| Formula | Space group | System | Functional | Remark | Substitution energy [eV] |
|---|---|---|---|---|---|
| rutile-type ZrO2 | P42/mnm | Bi substituting for Zr, 1 in 8 | r2SCAN | - | 8.54 |
| Ba4Bi3 | I-43d | Pb_{Bi}, 1 in 12 | r2SCAN | - | 1.17 |
| Na2AlInSi4O12 | C2 | Sr_{Na} (site 2 of 2), 1 in 4 | PET-OMat-S+D3(BJ) (machine-learned potential) | - | -1.15 |
| As2Te3 (arsenic(III) telluride) | - | Si_{As} (6-fold site) in a sheet, 1 in 12 | PBE+rVV10L | doubtful: it includes the strain energy of another functional's geometry | 0.23 |
| Na2MoO4 (disodium molybdate) | I4_1/amd | F_{O}, 1 in 16 | PBE | doubtful: it includes the strain energy of another functional's geometry | 0.66 |
| Hf3ZrTi2N6 | P-1 | Nb substituting for Ti, 1 in 4 | PET-OMat-S (machine-learned potential) | - | 1.39 |
| wurtzite boron nitride | - | C_{N}, 1 in 18 | PBEsol | - | 4.65 |
| tetragonal TlInSe2 | I4/mcm | Sn substituting for In, 1 in 8 | WC | doubtful: it includes the strain energy of another functional's geometry | 0.92 |
| GeSi3 | P3m1 | P_{Si} (next to 1 Ge and 3 Si), 1 in 27 | r2SCAN | doubtful | 0.36 |
| Sn2GeSTe2 | P3m1 | Ga_{Ge}, 1 in 4 | PET-OMAD-S (machine-learned potential) | - | -0.19 |
| rock-salt titanium monocarbide | Fm-3m | Mn_{Ti}, 1 in 16 | PET-OMat-S (machine-learned potential) | - | 2.47 |
| Sn3GeO8 | Immm | In_{Sn} (site 2 of 2), 1 in 6 | revPBE | doubtful: it includes the strain energy of another functional's geometry | 2.13 |
| SnCdSe2 | P4/mmm | Ga_{Cd}, 1 in 8 | PET-OMat-S (machine-learned potential) | - | 0.14 |
| SnBiSbTe4 | R3m | Ge substituting for Bi, 1 in 4 | rev-vdW-DF2 | - | 0.42 |
| FeCoPd2 | Pmmm | Cu_{Fe}, 1 in 8 | PBE | - | 0.09 |
| AlCu | P63/mmc | Mn substituting for Cu, 1 in 18 | PBEsol | - | -0.21 |